When a two-dimensional structure of SrSnSe2Te is calculated with optB86b-vdW (remark: doubtful), the work function is 5.58 eV.